Simulation summary

bare InP (110) substrate, surface In atom (bonded to 3 P, and to Cl of the adsorbate; 0.4 Å below the adsorbate-free surface's top heavy atom; one of 2 alike) beside intact adsorbed HfCl4, coverage 0.68 per nm² by PBEsol ΔSCF on r2SCAN+rVV10 geometries (remark: its lab check passed, but had no case like this) -> In 3d5/2 core-level shift with respect to the substrate line 0.04 eV
nitrogen adatom on tungsten (110) by transition-state theory on RPBE with r2SCAN+rVV10's prefactor (remark: the same calculation in r2SCAN+rVV10 missed its lab check on barriers) -> per-path rate constant for hopping in the lowest-barrier direction at 25 °C 260 s⁻¹, per-path rate constant for hopping in the lowest-barrier direction at 100 °C 26000 s⁻¹, per-path rate constant for hopping in the lowest-barrier direction at 250 °C 5.1e+06 s⁻¹, per-path rate constant for hopping in the lowest-barrier direction at 400 °C 9.2e+07 s⁻¹
amorphous InGaZnO₄ (a-InGaZnO₄), Zn atom (bonded to 5 O at 1.94 to 2.29 Å), defect-free, quenched sample 5 by r2SCAN with semicore states (remark: such values missed their lab check; a learned potential made the glass) -> ⁶⁷Zn NQCC (C_Q) 22.9 MHz
vacant O site near the interface of orthorhombic-phase Hf₀.₅Zr₀.₅O₂(100) on amorphous SiO₂, 0.7 Å into the orthorhombic Hf0.5Zr0.5O2 from interface 1, total charge +2, reaction: H in the O vacancy + H on a nearby anion → the vacancy + H2 by DFT (r2SCAN) (remark: one path at one site in one model; not checked against measurements) -> barrier for the forward reaction 1.04 eV, barrier height for the reverse reaction 0.26 eV, ΔE = E_final − E_initial 0.78 eV
gaseous SeMe(iPr), name: isopropyl(methyl)selenium by binary-encounter-Bethe (BEB) theory on Hartree-Fock orbitals with an ωB97M-V threshold (remark: not checked against measurements) -> σ_ion (total, electron impact, 10 eV) 0.599 Å², σ_ion (total, electron impact, 12 eV) 1.32 Å², σ_ion (total, electron impact, 15 eV) 2.85 Å², σ_ion (total, electron impact, 20 eV) 6.27 Å², σ_ion (total, electron impact, 30 eV) 11.1 Å², σ_ion (total, electron impact, 50 eV) 14.9 Å²
Ru self-interstitial diffusing along a grain boundary in CsCl-type RuAl (Σ5 symmetric tilt, (310) plane, [001] axis) by DFT-PBEsol (remark: not checked against measurements; may depend on the cell's width) -> activation energy for migration along [001] 0.44 eV, activation energy for migration along [1-30] 1.08 eV, minimum migration barrier over directions, relative to the bulk value 0.37 eV, migration barrier in the easiest direction minus the bulk's, plus the segregation energy -3.44 eV
Zr-N bond breaking by aqueous HCl etchant on surface-oxidized Zr nitride (surface cluster model Zr(OH)₃-NHZr(OH)₃), 3 further explicit waters, etchant at 1 mol/L, its parts already together, a path on which the metal first binds the new group by ωB97M-V/C-PCM//B3LYP-D4 (remark: this method missed its lab check; rough, as its top isn't a saddle; the metal has fewer neighbors than in many solids, so may react far more easily than its film; the metal may hold too few waters; ωB97M-V's barriers on metals are below measured ones; forms with a further bridge, which can be much lower, were left out) -> activation free energy at 25 °C (largest rise from the reactants or any earlier minimum) 85.0 kJ/mol, log₁₀(k_TST/s⁻¹) per bond (25 °C, [preassociated etchant] = 1 M) -2.1
the reaction C2H4* + O* → CH2CH* + OH* on Mo(110) by RPBE//rev-vdW-DF2 -> activation barrier with respect to the separately adsorbed reactants 1.49 eV
wurtzite AlN with Be on 16.7% of the cation sites and Sn on 16.7% of the cation sites, stress-free, one quasi-random Al32Be8Sn8N48 cell by hybrid DFT (HSE06) (remark: the same calculation in r2SCAN+rVV10 missed its lab check) -> high-frequency relative permittivity ε∞ perpendicular to c 4.62, out-of-plane optical dielectric constant (parallel to c) 4.82
gas-phase reaction Ti(OH)4 → Ti(OH)3 + OH by a collision-limit estimate on CCSD(T)//PBE0-D3(BJ) (remark: not checked against measurements) -> upper-bound log10 k(p→∞) at 200 °C, with k in s⁻¹ -30.4, upper-bound log10 k(p→∞) at 300 °C, with k in s⁻¹ -22.0, upper-bound log10 k(p→∞) at 400 °C, with k in s⁻¹ -16.1
a-Si₃N₄ slab terminated by NH₂ (4.3 nm⁻²) and NH (4.3 nm⁻²), reaction [C2H3O2]* + RuCpEt(CO)2 → [C2H3O2]Ru(C5H5)Et(CO)* + CO (RuCpEt(CO)2 = dicarbonyl(cyclopentadienyl)(ethyl)ruthenium) at a full inhibitor layer of acetic acid (bound by AcOH + NH2* → C2H3O2* + NH3; 4.3 per nm²), 1.16 nm² cell by ωB97M-V//r2SCAN+rVV10 (remark: not checked against measurements; its edge-sharing tetrahedra may be unusually reactive; one patch of a glass that a learned potential made; the slab has a lower form) -> reaction energy from the separated reactants to the adsorbed products 0.70 eV
Si-O bond breaking by H₂SO₄(aq) in SiO₂ modeled as a Si(OSiH₃)F₂-OSiH₃ cluster, 3 further explicit waters, etchant at 1 mol/L, its parts already together, associative path by r2SCAN-D4/SMD//B3LYP-D4 (remark: this method missed its lab check) -> activation free energy at 25 °C (largest rise from the reactants or any earlier minimum) 69.0 kJ/mol, log₁₀(k_TST/s⁻¹) per bond (25 °C, [preassociated etchant] = 1 M) 0.7
gaseous Si(SiH3)F2⁺, singlet, cation of: difluoro(silyl)silicon by ωB97X-D3(BJ) -> zero-point energy 0.857 eV, lowest harmonic frequency 46 cm^-1, highest harmonic vibrational frequency 2340 cm^-1
unsupported (110) slab of rutile TiO₂ (space group P42/mnm) containing 6 cation layers, 2×1 cell, bare by r2SCAN+rVV10 (remark: not checked against measurements) -> average cation Bader charge in cation layer 1 from the surface (averaged over both surfaces) 2.31 e, average cation Bader charge in cation layer 2 from the surface (averaged over both surfaces) 2.35 e, average cation Bader charge in cation layer 3 from the surface (averaged over both surfaces) 2.35 e
a-SiO₂ (normal density, bond-switching model), one CH4 molecule, at one cell's bottleneck, in a ring of 8 Si and 8 O atoms, centred 2.13 Å from the nearest atom of the undisturbed glass, closest contact H to O 2.18 Å, at the transition state by r2SCAN+rVV10 (remark: the glass is a bond-switching model) -> ω_harm of the guest (13th highest mode, fixed host) 330 cm^-1, ω_harm of the guest (14th highest mode, fixed host) 210 cm^-1
GaF₃ (01-12) facet at its site of sixfold coordination, reaction Ga* + 3 F* → Ga vacancy + GaF3(g) at a top Ga atom (originally bonded to 6 F), 2.01 nm² cell by ωB97M-V//r2SCAN+rVV10 (remark: not checked against measurements) -> desorption energy of the etching product 4.39 eV
diamond-cubic Ge [Fd-3m], complex of Si at a substitutional site and an interstitial F atom, at the measured lattice, charge +1, atom: Ge with 1 F at 1.99 Å and 3 Ge at 2.42 Å, 2.0 Å from the defect by r2SCAN ΔSCF (remark: such values missed their lab check; one k-point can split like atoms by about 0.3 eV; less sure, as charge may have moved towards the hole) -> Ge 2p core-level shift relative to the perfect crystal 0.96 eV, final-state relaxation contribution to the Ge 2p BE shift from the perfect-lattice value -0.01 eV
an adlayer of atomic B on Ni(111), 0.85 nm² cell by r2SCAN+rVV10//rev-vdW-DF2 (remark: not checked against measurements; the surface itself rearranges; may be far too high, as forms that rebuild the surface were set aside; the thin slab's top layer has slid) -> average formation energy per adsorbate with respect to BH₃ and H₂ gases, 15.3 adsorbates/nm² -1.17 eV
MoO₂Cl₂ adsorbed on clean Si(100)-(2×2), primitive cell, buckled dimers, coverage 0.85 per nm², intact by r2SCAN+rVV10 (remark: at best metastable, as a reacted form is lower in r2SCAN+rVV10) -> vacuum energy level shift on adsorption -0.01 eV, magnitude of the net Hirshfeld spin moment on the adsorbate 1.92 μB
amorphous In-Ga-Zn-O (In:Ga:Zn = 2:2:1), O atom (of a hydroxyl; neighbours Zn at 1.92 Å (which has 4 O), In at 2.06 Å (5 O); H at 0.991 Å; 0.99 Å from the defect) at interstitial H (charge -1; as a hydroxyl; nearest metals Zn at 2.4 Å, Ga at 2.5 Å, In at 2.5 Å, In at 3.0 Å and Ga at 3.2 Å) by HSE06 on r2SCAN geometries (remark: such values missed their lab check; a learned potential made the glass; it may ionize in a larger cell; metals trap two of the electrons, and in HSE06 such forms are almost never as stable as charge +1) -> ¹⁷O quadrupolar coupling constant C_Q 4.95 MHz, EFG asymmetry parameter η 0.71
isolated neutral Pd–Tl atom pair, lowest electronic state found, head-on collision, by centre-of-mass energy by scalar-relativistic Hartree-Fock (remark: not checked against measurements) -> r_min(E = 1000 eV) 0.755 Å, r_min(E = 3000 eV) 0.555 Å
Br-covered Al(111) at a coverage of 3.6 Br atoms/nm², starting from the clean surface, reaction Br(g) → Br(surface), 0.83 nm² cell by rev-vdW-DF2//r2SCAN+rVV10 (remark: r2SCAN+rVV10 missed its lab check) -> mean ΔE_rxn from zero up to this coverage -2.99 eV
gaseous CH2ClI, name: chloroiodomethane by ωB97X-D3(BJ) -> distance from central C to ligand H 1.085 Å, R_C–Cl 1.759 Å, R_C–I 2.119 Å, Cl–C–H angle 109 °, Cl–C–I angle 113 °, hydrogen–carbon–hydrogen angle 111 °
O_i defect in amorphous In-Ga oxide, cation ratio In:Ga = 2:1, at a site where it rests at charge 0 as a peroxide ion, with O bonded to In at 2.26 Å, In at 2.35 Å, and O bonded to Ga at 1.93 Å, In at 2.21 Å, In at 2.40 Å, Fermi level at the conduction band minimum, against ½O2 by DFT (r2SCAN) (remark: a learned potential made the glass; not checked against measurements, and a related check on crystals missed; one site in one model) -> energy required to form the defect in charge state 0 0.96 eV